Calculated properties

Task: estimate the HSE12 result for Cu2HgSnSe3S [#8].
Answer: calculated bandgap 0.73 eV

Q: What does PET-OMAD-S (machine-learned potential) give for BaAg4Sb2 [#136]?
A: The E_form is -0.31 eV per atom.